Relaxed structures from a DFT study of CF4 adsorbed on GaN(0001), with OH on three in four of the top Ga atoms and H2O on the rest

They can include metastable forms and reference structures, such as a clean host or a free molecule. Learned potentials proposed many of the starting structures, and made any amorphous part.

A slab (CF4Ga48H24N48O12), relaxed in r2SCAN+rVV10 with the first 57 atoms held:
137
Lattice="11.0056 0 0 -5.5028 9.5311 0 0 0 29" pbc="T T F"
H 1.828 0.011 5
H -0.904 1.588 5.001
H 1.827 3.166 5.001
H 7.331 3.188 5
H 4.599 4.765 5.001
H 7.33 6.343 5
H 1.828 6.365 5.001
H -0.904 7.942 5.001
H 1.827 9.52 5.001
N 7.339 0.003 6.021
N 4.586 1.588 5.954
N 10.085 1.588 6.021
N 1.836 3.18 6.021
N 7.339 3.174 6.02
N -0.917 4.766 5.954
N 4.582 4.765 6.021
N -3.667 6.357 6.02
N 1.836 6.351 6.021
N -0.921 7.942 6.021
N 4.586 7.942 5.954
N -3.667 9.528 6.02
Ga 3.708 0.068 6.604
Ga 0.917 1.588 6.64
Ga 6.341 1.589 6.604
Ga 3.708 3.109 6.604
Ga -1.795 3.245 6.604
Ga 0.839 4.766 6.604
Ga 6.42 4.765 6.64
Ga -1.795 6.286 6.604
Ga 3.708 6.422 6.604
Ga 0.917 7.942 6.64
Ga 6.342 7.943 6.604
Ga 3.708 9.463 6.603
N 3.668 0 8.56
N 9.171 0 8.56
N 0.917 1.589 8.56
N 6.42 1.589 8.56
N -1.834 3.177 8.56
N 3.668 3.177 8.56
N 0.917 4.766 8.56
N 6.42 4.766 8.56
N -1.834 6.354 8.56
N 3.668 6.354 8.56
N -4.586 7.943 8.56
N 0.917 7.943 8.56
Ga 1.834 0 9.198
Ga 7.337 0 9.198
Ga -0.917 1.589 9.198
Ga 4.586 1.589 9.198
Ga 1.834 3.177 9.198
Ga 7.337 3.177 9.198
Ga -0.917 4.766 9.198
Ga 4.586 4.766 9.198
Ga -3.668 6.354 9.198
Ga 1.834 6.354 9.198
Ga -0.917 7.943 9.198
Ga 4.586 7.943 9.198
N -0.914 1.601 11.133
N 1.836 3.171 11.144
N 7.333 3.162 11.142
N -0.916 4.774 11.141
N 4.586 4.768 11.142
N 7.339 6.34 11.135
N 1.827 6.354 11.142
N -0.914 7.941 11.146
N 4.585 7.953 11.136
N -3.669 9.524 11.133
N 1.824 9.524 11.148
N 4.587 1.588 11.153
Ga 9.167 0.02 11.771
Ga 0.916 1.575 11.781
Ga 6.417 1.579 11.821
Ga -1.835 3.19 11.79
Ga 3.671 3.177 11.785
Ga 0.913 4.761 11.79
Ga 6.427 4.751 11.784
Ga -1.836 6.356 11.804
Ga 3.663 6.366 11.765
Ga 0.913 7.936 11.817
Ga 6.426 7.93 11.77
Ga -1.837 9.526 11.793
N 9.177 0.037 13.705
N 0.926 1.565 13.715
N -1.837 3.202 13.72
N 0.919 4.747 13.739
N 6.421 4.732 13.718
N -1.85 6.357 13.748
N 3.674 6.383 13.71
N 6.423 7.914 13.705
N -1.849 9.526 13.728
N 6.41 1.561 13.79
N 3.672 3.194 13.753
N 0.915 7.917 13.768
Ga 1.826 3.157 14.305
Ga 4.598 4.79 14.285
Ga 4.594 7.977 14.265
Ga -0.908 1.625 14.361
Ga 4.563 1.574 14.388
Ga 7.351 3.157 14.401
Ga -0.924 4.775 14.404
Ga 1.846 6.331 14.391
Ga 7.324 6.332 14.382
Ga -0.935 7.943 14.4
Ga -3.675 9.505 14.376
Ga 1.855 9.502 14.403
O 4.242 1.653 16.211
O -0.7 1.858 16.168
O 1.943 2.849 16.224
O 7.587 3.216 16.219
O -0.777 5.097 16.206
O 4.629 5.069 16.2
O 2.195 6.108 16.188
O 6.984 6.243 16.203
O -1.011 8.164 16.219
O 4.64 8.227 16.185
O -3.979 9.396 16.198
O 2.233 9.353 16.203
H 2.802 2.306 16.388
H 3.771 5.539 16.434
H 5.46 5.622 16.391
H 3.801 8.735 16.418
H 5.481 8.751 16.394
H 9.445 2.111 16.537
H 1.154 2.329 16.506
H 4.286 0.758 16.585
H 7.505 5.513 16.573
H 1.442 5.68 16.62
H -3.36 8.759 16.583
H 6.877 2.776 16.701
H -0.967 4.307 16.724
H -0.98 7.299 16.652
H 1.557 8.848 16.672
F 10.367 0.14 18.764
F 0.717 1.826 18.87
F 9.584 2.147 18.984
C -0.43 1.327 19.306
F -0.379 1.205 20.624

A slab (CF4Ga48H24N48O12), relaxed in r2SCAN+rVV10 with the first 57 atoms held:
137
Lattice="11.0056 0 0 -5.5028 9.5311 0 0 0 29" pbc="T T F"
H 1.828 0.011 5
H -0.904 1.588 5.001
H 1.827 3.166 5.001
H 7.331 3.188 5
H 4.599 4.765 5.001
H 7.33 6.343 5
H 1.828 6.365 5.001
H -0.904 7.942 5.001
H 1.827 9.52 5.001
N 7.339 0.003 6.021
N 4.586 1.588 5.954
N 10.085 1.588 6.021
N 1.836 3.18 6.021
N 7.339 3.174 6.02
N -0.917 4.766 5.954
N 4.582 4.765 6.021
N -3.667 6.357 6.02
N 1.836 6.351 6.021
N -0.921 7.942 6.021
N 4.586 7.942 5.954
N -3.667 9.528 6.02
Ga 3.708 0.068 6.604
Ga 0.917 1.588 6.64
Ga 6.341 1.589 6.604
Ga 3.708 3.109 6.604
Ga -1.795 3.245 6.604
Ga 0.839 4.766 6.604
Ga 6.42 4.765 6.64
Ga -1.795 6.286 6.604
Ga 3.708 6.422 6.604
Ga 0.917 7.942 6.64
Ga 6.342 7.943 6.604
Ga 3.708 9.463 6.603
N 3.668 0 8.56
N 9.171 0 8.56
N 0.917 1.589 8.56
N 6.42 1.589 8.56
N -1.834 3.177 8.56
N 3.668 3.177 8.56
N 0.917 4.766 8.56
N 6.42 4.766 8.56
N -1.834 6.354 8.56
N 3.668 6.354 8.56
N -4.586 7.943 8.56
N 0.917 7.943 8.56
Ga 1.834 0 9.198
Ga 7.337 0 9.198
Ga -0.917 1.589 9.198
Ga 4.586 1.589 9.198
Ga 1.834 3.177 9.198
Ga 7.337 3.177 9.198
Ga -0.917 4.766 9.198
Ga 4.586 4.766 9.198
Ga -3.668 6.354 9.198
Ga 1.834 6.354 9.198
Ga -0.917 7.943 9.198
Ga 4.586 7.943 9.198
N -0.913 1.602 11.133
N 1.836 3.173 11.143
N 7.337 3.163 11.144
N -0.916 4.774 11.142
N 4.585 4.769 11.141
N 7.339 6.341 11.133
N 1.828 6.356 11.142
N -0.913 7.942 11.145
N 4.585 7.955 11.136
N -3.667 9.526 11.13
N 1.824 9.528 11.15
N 4.59 1.591 11.153
Ga 9.168 0.021 11.772
Ga 0.918 1.576 11.779
Ga 6.418 1.582 11.825
Ga -1.831 3.19 11.793
Ga 3.671 3.178 11.786
Ga 0.913 4.764 11.789
Ga 6.426 4.752 11.78
Ga -1.837 6.358 11.802
Ga 3.664 6.368 11.765
Ga -4.579 7.932 11.767
Ga 0.914 7.938 11.817
Ga -1.835 9.528 11.791
N 9.179 0.04 13.706
N 0.93 1.567 13.711
N -1.83 3.202 13.73
N 6.418 4.734 13.712
N 0.92 4.753 13.736
N -1.852 6.36 13.745
N 3.676 6.388 13.71
N 6.424 7.92 13.699
N -1.843 9.53 13.723
N 6.413 1.57 13.8
N 3.67 3.197 13.753
N 0.917 7.922 13.769
Ga 1.824 3.162 14.306
Ga 4.597 4.792 14.284
Ga 4.598 7.981 14.265
Ga -0.901 1.622 14.365
Ga 4.561 1.578 14.395
Ga 7.355 3.166 14.398
Ga -0.918 4.781 14.405
Ga 1.848 6.336 14.389
Ga 7.32 6.337 14.377
Ga -0.935 7.946 14.399
Ga -3.669 9.507 14.373
Ga 1.857 9.505 14.405
O 4.23 1.659 16.212
O -0.628 1.796 16.173
O 1.896 2.858 16.225
O 7.61 3.316 16.218
O -0.706 5.087 16.203
O 4.582 5.068 16.202
O 2.183 6.101 16.189
O 6.976 6.208 16.191
O -1.011 8.183 16.215
O 4.669 8.227 16.187
O -3.952 9.364 16.194
O 2.248 9.376 16.203
H 2.731 2.303 16.405
H 3.703 5.526 16.416
H 5.388 5.642 16.401
H 3.848 8.749 16.428
H 5.528 8.732 16.391
H 1.072 2.359 16.474
H 7.377 5.373 16.491
H 4.29 0.765 16.587
H 9.561 2.083 16.604
H 1.435 5.648 16.608
H -3.292 8.764 16.572
H 6.925 2.872 16.732
H -1.236 4.486 16.738
H -0.972 7.321 16.652
H 1.569 8.887 16.685
F -2.826 7.629 18.663
F 6.05 7.279 18.836
F 7.437 5.626 19.021
C -3.762 6.914 19.269
F -3.687 7.119 20.577

A slab (CF4Ga48H24N48O12), relaxed in r2SCAN+rVV10 with the first 57 atoms held:
137
Lattice="11.0056 0 0 -5.5028 9.5311 0 0 0 29" pbc="T T F"
H 1.828 0.011 5
H -0.904 1.588 5.001
H 1.827 3.166 5.001
H 7.331 3.188 5
H 4.599 4.765 5.001
H 7.33 6.343 5
H 1.828 6.365 5.001
H -0.904 7.942 5.001
H 1.827 9.52 5.001
N 7.339 0.003 6.021
N 4.586 1.588 5.954
N 10.085 1.588 6.021
N 1.836 3.18 6.021
N 7.339 3.174 6.02
N -0.917 4.766 5.954
N 4.582 4.765 6.021
N -3.667 6.357 6.02
N 1.836 6.351 6.021
N -0.921 7.942 6.021
N 4.586 7.942 5.954
N -3.667 9.528 6.02
Ga 3.708 0.068 6.604
Ga 0.917 1.588 6.64
Ga 6.341 1.589 6.604
Ga 3.708 3.109 6.604
Ga -1.795 3.245 6.604
Ga 0.839 4.766 6.604
Ga 6.42 4.765 6.64
Ga -1.795 6.286 6.604
Ga 3.708 6.422 6.604
Ga 0.917 7.942 6.64
Ga 6.342 7.943 6.604
Ga 3.708 9.463 6.603
N 3.668 0 8.56
N 9.171 0 8.56
N 0.917 1.589 8.56
N 6.42 1.589 8.56
N -1.834 3.177 8.56
N 3.668 3.177 8.56
N 0.917 4.766 8.56
N 6.42 4.766 8.56
N -1.834 6.354 8.56
N 3.668 6.354 8.56
N -4.586 7.943 8.56
N 0.917 7.943 8.56
Ga 1.834 0 9.198
Ga 7.337 0 9.198
Ga -0.917 1.589 9.198
Ga 4.586 1.589 9.198
Ga 1.834 3.177 9.198
Ga 7.337 3.177 9.198
Ga -0.917 4.766 9.198
Ga 4.586 4.766 9.198
Ga -3.668 6.354 9.198
Ga 1.834 6.354 9.198
Ga -0.917 7.943 9.198
Ga 4.586 7.943 9.198
N -0.913 1.603 11.133
N 1.836 3.173 11.144
N 7.335 3.164 11.142
N -0.916 4.775 11.142
N 4.587 4.77 11.142
N 7.34 6.342 11.134
N 1.828 6.355 11.142
N -0.913 7.943 11.145
N 4.585 7.955 11.136
N -3.668 9.526 11.132
N 1.825 9.526 11.148
N 4.587 1.591 11.152
Ga 9.168 0.022 11.772
Ga 0.917 1.577 11.78
Ga 6.418 1.581 11.82
Ga -1.834 3.191 11.792
Ga 3.672 3.179 11.785
Ga 0.914 4.763 11.79
Ga 6.428 4.753 11.783
Ga -1.835 6.358 11.802
Ga 3.664 6.368 11.765
Ga -4.58 7.932 11.768
Ga 0.915 7.938 11.817
Ga -1.837 9.529 11.791
N 9.179 0.042 13.707
N 0.927 1.569 13.714
N -1.835 3.205 13.725
N 6.423 4.737 13.716
N 0.921 4.751 13.739
N -1.848 6.362 13.746
N 3.676 6.387 13.711
N 6.423 7.919 13.702
N -1.847 9.53 13.726
N 6.41 1.565 13.787
N 3.673 3.199 13.754
N 0.918 7.921 13.768
Ga 1.827 3.161 14.305
Ga 4.601 4.794 14.286
Ga 4.596 7.982 14.266
Ga -0.906 1.628 14.366
Ga 4.564 1.578 14.388
Ga 7.351 3.161 14.402
Ga -0.923 4.78 14.402
Ga 1.848 6.335 14.393
Ga 7.326 6.338 14.378
Ga -0.933 7.948 14.399
Ga -3.674 9.508 14.373
Ga 1.856 9.507 14.402
O 4.243 1.659 16.211
O -0.66 1.853 16.171
O 1.928 2.849 16.227
O 7.556 3.208 16.221
O -0.787 5.107 16.203
O 4.644 5.074 16.201
O 2.2 6.114 16.188
O 6.986 6.263 16.198
O -1.009 8.171 16.217
O 4.655 8.237 16.187
O -3.972 9.394 16.195
O 2.242 9.364 16.201
H 2.781 2.306 16.393
H 3.791 5.545 16.442
H 5.478 5.627 16.389
H 3.82 8.746 16.419
H 5.503 8.759 16.386
H 1.129 2.328 16.492
H 4.29 0.764 16.585
H 9.498 2.065 16.588
H 7.524 5.555 16.585
H 1.446 5.691 16.622
H -3.355 8.752 16.574
H 6.834 2.758 16.677
H -0.922 4.306 16.721
H -0.98 7.306 16.651
H 1.567 8.863 16.675
F -1.598 3.288 18.746
F 8.083 5 18.805
F 7.306 3.017 19.195
C 8.346 3.819 19.343
F 8.605 3.972 20.631

A slab (CF4Ga48H24N48O12), relaxed in r2SCAN+rVV10 with the first 57 atoms held:
137
Lattice="11.0056 0 0 -5.5028 9.5311 0 0 0 29" pbc="T T F"
H 1.828 0.011 5
H -0.904 1.588 5.001
H 1.827 3.166 5.001
H 7.331 3.188 5
H 4.599 4.765 5.001
H 7.33 6.343 5
H 1.828 6.365 5.001
H -0.904 7.942 5.001
H 1.827 9.52 5.001
N 7.339 0.003 6.021
N 4.586 1.588 5.954
N 10.085 1.588 6.021
N 1.836 3.18 6.021
N 7.339 3.174 6.02
N -0.917 4.766 5.954
N 4.582 4.765 6.021
N -3.667 6.357 6.02
N 1.836 6.351 6.021
N -0.921 7.942 6.021
N 4.586 7.942 5.954
N -3.667 9.528 6.02
Ga 3.708 0.068 6.604
Ga 0.917 1.588 6.64
Ga 6.341 1.589 6.604
Ga 3.708 3.109 6.604
Ga -1.795 3.245 6.604
Ga 0.839 4.766 6.604
Ga 6.42 4.765 6.64
Ga -1.795 6.286 6.604
Ga 3.708 6.422 6.604
Ga 0.917 7.942 6.64
Ga 6.342 7.943 6.604
Ga 3.708 9.463 6.603
N 3.668 0 8.56
N 9.171 0 8.56
N 0.917 1.589 8.56
N 6.42 1.589 8.56
N -1.834 3.177 8.56
N 3.668 3.177 8.56
N 0.917 4.766 8.56
N 6.42 4.766 8.56
N -1.834 6.354 8.56
N 3.668 6.354 8.56
N -4.586 7.943 8.56
N 0.917 7.943 8.56
Ga 1.834 0 9.198
Ga 7.337 0 9.198
Ga -0.917 1.589 9.198
Ga 4.586 1.589 9.198
Ga 1.834 3.177 9.198
Ga 7.337 3.177 9.198
Ga -0.917 4.766 9.198
Ga 4.586 4.766 9.198
Ga -3.668 6.354 9.198
Ga 1.834 6.354 9.198
Ga -0.917 7.943 9.198
Ga 4.586 7.943 9.198
N -0.913 1.602 11.133
N 1.836 3.172 11.144
N 7.336 3.163 11.144
N -0.916 4.774 11.142
N 4.587 4.769 11.142
N 7.34 6.341 11.133
N 1.828 6.356 11.142
N -0.913 7.942 11.145
N 4.585 7.955 11.136
N -3.667 9.526 11.131
N 1.824 9.527 11.149
N 4.589 1.591 11.153
Ga 9.168 0.021 11.772
Ga 0.918 1.576 11.779
Ga 6.418 1.581 11.824
Ga -1.833 3.19 11.793
Ga 3.672 3.178 11.784
Ga 0.913 4.764 11.788
Ga 6.428 4.753 11.783
Ga -1.836 6.358 11.803
Ga 3.664 6.368 11.764
Ga -4.579 7.931 11.767
Ga 0.914 7.938 11.817
Ga -1.835 9.528 11.79
N 9.179 0.041 13.707
N 0.928 1.568 13.713
N -1.832 3.202 13.728
N 6.422 4.735 13.717
N 0.921 4.753 13.736
N -1.85 6.36 13.746
N 3.675 6.386 13.708
N 6.424 7.918 13.699
N -1.845 9.53 13.724
N 6.412 1.567 13.795
N 3.673 3.197 13.751
N 0.917 7.921 13.77
Ga 1.827 3.162 14.302
Ga 4.599 4.792 14.283
Ga 4.597 7.98 14.262
Ga -0.902 1.625 14.367
Ga 4.562 1.577 14.392
Ga 7.354 3.163 14.403
Ga -0.92 4.78 14.403
Ga 1.848 6.335 14.39
Ga 7.323 6.337 14.382
Ga -0.936 7.947 14.4
Ga -3.672 9.508 14.369
Ga 1.857 9.506 14.405
O 4.232 1.659 16.212
O -0.646 1.823 16.176
O 1.918 2.862 16.221
O 7.597 3.257 16.221
O -0.748 5.103 16.202
O 4.616 5.07 16.2
O 2.195 6.107 16.187
O 6.978 6.248 16.201
O -1.022 8.172 16.217
O 4.655 8.22 16.185
O -3.954 9.37 16.189
O 2.248 9.365 16.203
H 2.763 2.314 16.398
H 3.749 5.534 16.427
H 5.436 5.634 16.392
H 3.826 8.735 16.423
H 5.504 8.733 16.391
H 1.11 2.356 16.49
H 4.274 0.764 16.587
H 9.517 2.046 16.598
H 7.465 5.488 16.558
H 1.444 5.67 16.614
H -3.322 8.731 16.552
H 6.885 2.832 16.712
H -1.059 4.36 16.73
H -0.984 7.308 16.651
H 1.569 8.876 16.683
F 1.504 1.505 18.828
F 5.543 9.441 18.849
F -3.355 8.98 19.038
C 1.198 0.321 19.338
F 1.103 0.427 20.655
